[GGA-PBEsol] Fe2Pd4Se3S (space group Cm, No. 8): electronic density of states near the Fermi level (within about 0.4 eV) = 0.547 states/eV per atom, mixing enthalpy with respect to Ibam FePd2Se2 and Ibam FePd2S2 = 3.516 meV atom⁻¹